Computed values

trigonal GaAl2N3 (space group P3m1, No. 156), under uniaxial strain of +2% in the [0001] direction
functional: r2SCAN+D3(BJ)
average electron effective mass: 0.26 m0

InGaAl2N4 (space group P3m1)
functional: rSCAN
average electron effective mass: 0.23 m0

monoclinic SnSi5Ge6 (space group C2, No. 5), -1% biaxial strain parallel to (010)
functional: GFN1-xTB (tight binding)
remark: doubtful
average electron effective mass: 0.31 m0

CdZn4S5 (space group I-4m2)
functional: mBJ
average electron effective mass: 0.28 m0